bare TiN(100), full inhibitor layer of phenylphosphonic acid (bound by PhPO3H2 → PC6H6O3* + ½ H2), 1.78 nm² cell, 4.5 molecules per nm²
functional: rev-vdW-DF2//r2SCAN+rVV10
remark: r2SCAN+rVV10 missed its lab check on layers' densities and losses; its electronic state is in doubt
mean reaction energy per molecule: -3.04 eV